Simulation summary

Crystal; Case; Method; Remark; Bond length Cl-Si [Å]; Height above the adsorbate-free surface's top heavy atom [Å]
a-HfO2 (6.7 OH/nm²); "Cl atom (bonded to Si; one of 2 alike) of intact adsorbed SiCl2, adsorbed at an areal density of 0.84/nm²"; r2SCAN+rVV10; "one small patch, and a learned potential made the glass; a bond of the surface opens"; 2.12; 1.6
bare Ru(0001); Cl atom (bonded to Si) of intact adsorbed SiMeCl3, coverage 0.99 per nm²; r2SCAN+rVV10; at best metastable, as a reacted form is lower; 2.03; 5.5